Calculations on AlGa7Se5S3 [P3m1, trigonal] (at 2 GPa) with HSE06+D3 yield a change in volume of -6.619 %.
With r2SCAN meta-GGA, we obtain for Sn2FeBa3O9 [P-3m1, trigonal] (at 10 GPa) a change in volume of -5.498 %.
Calculations on Ni2PdPtMn2 [P4/mmm, tetragonal] (at 2 GPa) with DFT (PBEsol) yield a change in volume of -1.056 %.
With r2SCAN meta-GGA, we obtain for CdSnTeSe [P4/mmm, tetragonal] (at 2 GPa) a change in volume of -3.424 %.